When an In atom (neighbours O at 2.08, 2.12, 2.15, 2.22 and 2.31 Å; H at 1.91 Å; nearest metal Zn at 3.12 Å; 1.91 Å from the defect) at an O vacancy holding two H (charge +2; as one H on metal and a hydroxyl; the missing O was bonded to 4 In; nearest metals In at 2.3 Å, In at 2.3 Å, In at 2.3 Å, In at 2.6 Å and Ga at 3.6 Å) in low-density non-crystalline InGaZnO<sub>4</sub> (mass density 5.53 g/cm³) is calculated with LAK ΔSCF on r²SCAN geometries (remark: not checked against measurements; a learned potential made the glass; without the cell's charged background, about 0.2 eV higher per unit of positive charge), the In 3d BE shift vs. mean In BE of the defect-free film is 0.23 eV.